r2SCAN+rVV10 gives Cs2SrSn2Se4 [C2/m] an electron DOS mass m_de of 0.73 m₀, a 300 K effective density of conduction-band states N_C of 1.6e+19 cm^-3, an energy of the next conduction band above the lowest one of 0.76 eV, an effective mass of holes of 0.65 m₀, a hole DOS effective mass of 2.3 m₀ and an effective density of states at the valence band edge at 300 K of 8.9e+19 cm^-3.
r2SCAN gives Pt3Sn2 [Cmcm] a NN Pt–Sn separation of 2.67 Å.
r2SCAN predicts that VCrCoSi [F-43m] has a mean atoms-in-molecules (AIM) charge on V of 0.93 e, a mean atoms-in-molecules (AIM) charge on Cr of 0.11 e, a mean atoms-in-molecules (AIM) charge on Co of -0.67 e and a mean atoms-in-molecules (AIM) charge on Si of -0.37 e.
r2SCAN predicts that Ti6Mn5Co [Immm] has a resistivity–mean free path product along the worst axis of 13.2 ×10⁻¹⁶ Ω m² and a spin polarization P of the electric current of -28 %.